Computed values

Q: What does r2SCAN+rVV10 give for the (010) surface plane of Mg2ZnAs2 (space group #43)?
A: The surface energy per unit area is 0.64 J/m2.

Q: What does r2SCAN+rVV10 give for K2ZnSnTe4 (space group #121)?
A: The bulk modulus B is 22 GPa.

Task: estimate the r²SCAN result for Tc4GeSi (space group P4/mmm).
Answer: Allen-Dynes logarithmic average frequency ωln calculated with the r2SCAN functional 22.6 meV, clean-limit London penetration depth (r2SCAN) 42 nm, ξ_clean (r²SCAN) 483 nm, Fermi-surface variation of the superconducting energy gap Δ calculated with r2SCAN 54 % and twice the first moment of the Eliashberg function α²F(ω) in r2SCAN 294 meV²

Task: estimate the r2SCAN+rVV10 result for PbSi2O6 (space group P-31m).
Answer: volume per atom 9.6 Å³/atom

Q: What does r²SCAN give for Sc11TiO16 (space group #139)?
A: The volume per atom is 11.3 Å³/atom.

Task: estimate the HSE result for SnAs (space group #166).
Answer: computed E_gap 0.35 eV

Task: estimate the r²SCAN result for MgSi(BO3)2 (space group #148).
Answer: ion-clamped dielectric constant (r²SCAN) 2.98

Task: estimate the PBEsol, from the Fermi surface result for Y5Co2Bi (space group #140).
Answer: ⟨ωp⟩ 2.23 eV

Q: What does vdW-DF-cx give for 1T-Nb2CS2?
A: The total magnetic moment per atom is 0.00 μB per atom.

Q: What does r2SCAN+U give for Cu2Ta4O11 (space group Cc)?
A: The volume per atom is 12.3 Å³/atom.

Q: What does r²SCAN give for CaY2Au6 (space group I4/mmm)?
A: The signed spin polarisation of the current (majority +, minority −) is 0.00 %, the ωp,min over all directions is 3.67 eV, the free-carrier plasma frequency along the direction where it is highest is 4.37 eV, the resistivity–mean free path product is 19.8 10⁻¹⁶ Ω m², the best-axis ρλ product is 17.5 10⁻¹⁶ Ω m² and the resistivity times electron mean free path along the axis where the product is largest is 26.8 10⁻¹⁶ Ω m².

Q: What does r²SCAN give for Bi2MnTiO6 (space group #4)?
A: The volume per atom is 14.4 Å³/atom.

Task: estimate the r2SCAN+U result for Cs2NpO4 (space group I4/mmm).
Answer: ΔEf -2.65 eV atom⁻¹
Experimentally, it has a formation enthalpy of -1788.1 kJ/mol (298.15 K).

Q: What does r²SCAN give for DySc2Ru2Ir (space group #123) (remark: 4f moments left out)?
A: The total magnetic moment per atom is 0.00 μB per atom.

Task: estimate the r2SCAN+rVV10 result for Hf2MoTe2 (space group #139).
Answer: bulk modulus B 63 GPa

Q: What does rev-vdW-DF2 give for Li3SnGe2 (space group Cmcm)?
A: The total magnetic moment per atom is 0.00 μB per atom.

Task: estimate the r2SCAN+rVV10 result for Sc2ZrSe3 (space group #164).
Answer: volume per atom 20.2 Å³/atom

Task: estimate the r²SCAN result for the (310) surface of MgZnSi (space group Cmmm) (remark: perhaps lowered by a distortion).
Answer: surface energy per unit area 0.42 J/m2

Q: What does r2SCAN+rVV10 give for β-Mg3As2 (space group #164)?
A: The density ρ is 3.52 g/cm3, the signed distance to the hull of all other phases (positive above) is 20 meV atom⁻¹ and the crystal binding energy relative to isolated atoms is 3.07 eV atom⁻¹.
In experiments on Mg3As2 (phase not stated), the density is 3.15 g/cm³ (298 K).

Task: estimate the strained cells' stresses (r2SCAN+rVV10) result for SnGeTe2 (space group R3m).
Answer: longitudinal elastic modulus (AMSET input) 68 GPa

Task: estimate the r2SCAN+U result for the (013) surface plane of inverse spinel NiAl2O4 (space group #74).
Answer: surface energy per unit area 1.97 J/m2

Task: estimate the r2SCAN+rVV10 result for the (0001) surface plane of CsRhTe2 (space group #194) (a different cut) (remark: may be polar).
Answer: surface energy per unit area 0.88 J/m2

Q: What does r2SCAN+rVV10 give for Cu2Ag2Sn (space group R-3m)?
A: The total magnetic moment per atom is 0.00 μB per atom.

Q: What does Boltzmann equation in PET-MAD, on a structure that the potential relaxed and DFT didn't give for BaZnF4 (space group #36) (temperature: 300)?
A: The mean frequency-normalised phonon linewidth at 300 K from MLIP-based Boltzmann transport is 9.70 %.

Task: estimate the r²SCAN result for NaCaTi3NbV2Co6Sb8 (space group Pm).
Answer: largest atomic magnetic moment 0.69 Bohr magnetons, magnetization 0.00 T and abs((N_↑ − N_↓)/(N_↑ + N_↓)) at EF 27 %

Q: What does r²SCAN give for AcBeSi (space group #194)?
A: The ΔEf is -0.50 eV atom⁻¹.

Task: estimate the r2SCAN with the gap of HSE06, with independent particles result for SnTa2O6 (space group #160).
Answer: max. principal RI (λ = 532 nm) 2.42

Q: What does r2SCAN+rVV10 give for RbTl2LaS3 (space group #11)?
A: The volume per atom is 32.4 Å³/atom.

Task: estimate the r2SCAN with the gap of HSE06, with independent particles result for SbSiSe3 (space group #162).
Answer: k (film, λ = 365 nm) 2.33 and film n at 365 nm 3.72

Task: estimate the r²SCAN result for Fe2SiS4 (space group P-42m).
Answer: bulk modulus B 51 GPa

Task: estimate the r2SCAN+U result for FePt2SbO8 (space group #65).
Answer: density ρ 8.75 g/cm3 and signed distance to the hull of all other phases (positive above) 18 meV atom⁻¹

Task: estimate the r2SCAN+rVV10 result for InMo3Tc3Se8 (space group #146).
Answer: bulk modulus B 60 GPa